DFT results

When AgTi₄ (I4/mmm, no. 139) (+1.5% [100]/[001] shear strain) is calculated with HSE06, the lowest Γ-point phonon frequency excluding acoustic modes (imaginary reported as negative) is 102.3 cm^-1.